According to r2SCANh, Cs2TiO2S (space group Cmcm) has a calculated energy band gap of 3.7 eV.